When the gas-phase reaction MoOF4 + cyclo[OSiH2OSiH2OSiH2] → MoO(OSiH2OSiH2OSiH2F)F3 (second reactant: a molecular model of a siloxane ring of three Si; surface modeled: silica) is calculated with PW6B95-D3(BJ)//ωB97X-D3(BJ) (remark: not checked against measurements; the new group bends back onto the metal, which a surface may not allow), the reaction enthalpy at 298 K is -90.1 kJ/mol.

When the gas-phase protolysis Ni(acac)2 + CH3OH → Ni(CH3O)(acac) + Hacac (Hacac: acetylacetone (enol), acac: acetylacetonate) is calculated with PBE0-D3(BJ)//ωB97X-D3(BJ) (remark: the same calculation in ωB97M-V missed its lab check on transition metals' reaction enthalpies; a ground state's spin is unsure), the reaction enthalpy at 298 K is 99.0 kJ/mol.

When the gas-phase reaction Al(CH3CH(CH2)CH3)F2 → AlF2 + CH3CH(CH2)CH3 is calculated with CCSD(T)//PBE0-D3(BJ) (remark: not checked against measurements), the reaction enthalpy at 298 K is 338.4 kJ/mol.

We ran optB88-vdW//PBE0-D3(BJ) on the gas-phase reaction Al(N(CH3)2)2(EtCp) → Al(cyclo[C(CH2)CHCHCHCH])(N(CH3)2)2 + CH3 (remark: not checked against measurements) and found that its reaction enthalpy at 298 K is 286.9 kJ/mol.

When the exchange reaction NbF$_{5}$(g) + SiCl$_{4}$(g) → NbClF$_{4}$(g) + SiCl$_{3}$F(g) is calculated with PBE0-D3(BJ)//ωB97X-D3(BJ) (remark: not checked against measurements), the reaction enthalpy at 298 K is -20.5 kJ/mol.

When the gas-phase reaction TiI3 → TiI2 + I is calculated with RPBE//PBE0-D3(BJ) (remark: not checked against measurements), the reaction enthalpy at 298 K is 286.1 kJ/mol.

We ran r2SCAN-D4//PBE0-D3(BJ) on the gas-phase reaction Ga(OtBu)3 → Ga(OH)(OtBu)2 + Me2C=CH2 (remark: not checked against measurements) and found that its reaction enthalpy at 298 K is 65.9 kJ/mol.

When the reaction CpNi(C3H5)(g) + AlH$_{3}$(g) → CpNiH(g) + AlH$_{2}$(CH$_{2}$CHCH$_{2}$)(g) is calculated with PW6B95-D3(BJ)//ωB97X-D3(BJ) (remark: not checked against measurements), the reaction enthalpy at 298 K is 67.4 kJ/mol.